DFT results

At the DFT (r2SCAN) level, CeFeNi4 in Cmmm shows a max. atomic moment of 2.91 μB, a μ_0M_s of 0.49 T and an absolute spin polarisation at the Fermi level of 56 %. Experiment gives CeFeNi4 (P6/mmm) a saturation moment per atom of 0.503 μB.
At the r2SCAN fit to orders, Monte Carlo level, Mg2Cr4SeS7 in R3m (transition: Curie) shows a Curie temperature from energy mapping of 97 K.